DFT results

Task: estimate the PBEsol result for In4Ga2Sb3As3 (P-4m2).
Answer: computed band gap 0.0 eV

Q: What does r2SCAN+D3(BJ) give for C9H3Cl2NO2S (C2/c) (at 1.5 GPa)?
A: The computed band gap is 2.8 eV.

Q: What does r2SCAN give for WV2CrN4 (Cmmm)?
A: The volume is 9 Å³/atom.

Q: What does r2SCAN give for Y8Te3 (C2/m)?
A: The density of states within about 0.4 eV of the Fermi level is 0.942 states/eV per atom.

Task: estimate the BLYP result for Mg2GeO4 (P-3m1).
Answer: computed smallest direct gap 3.583 eV
When Mg2GeO4 (spinel, Fd-3m) is measured, the optical gap is 5.1 eV (film, spectroscopic ellipsometry).

Q: What does r2SCAN give for Mn3AuN (P-4m2) (+3% (110) biaxial strain, out-of-plane dimension fixed)?
A: The mean distance to the nearest neighbour is 2.218 Å, the shortest distance from Au to its first shell of neighbours is 2.869 Å and the longest distance from Au to its first shell of neighbours is 2.967 Å.

Q: What does PBEsol give for Zr3Se (Cmcm) (lattice fixed to that of Ti3Se)?
A: The elastic Debye temperature is 421.2 K.

Q: What does PBEsol give for Ti6Ga2O (Fm-3m)?
A: The longitudinal speed of sound in a polycrystal is 6.286 km/s, the transverse speed of sound in a polycrystal is 3.162 km/s and the elastic Debye temperature is 434.2 K.

Task: estimate the r2SCAN+rVV10 result for WSnS2Se2 (P3m1).
Answer: density of states within about 0.2 eV of the Fermi level 0.234 states/eV per atom

Task: estimate the rigid-ion Morse (force field) result for Li4CrFe3O8 (P2/m) (-1.6% isotropic strain within the (001) plane).
Answer: volume 8 Å³/atom

Task: estimate the r2SCAN result for Sr4Hf3TiO11 (Pm).
Answer: lattice constant a 5.741 Å, lattice constant b 5.728 Å, lattice constant c 8.127 Å, density 6.896 g/cm³, mean distance to the nearest neighbour 2.130 Å and β of the conventional cell 90.57 °

Task: estimate the HSE12s result for W3VCrN5 (R3m) (at 1.5 GPa) (remark: not the ground state).
Answer: computed band gap 0.0 eV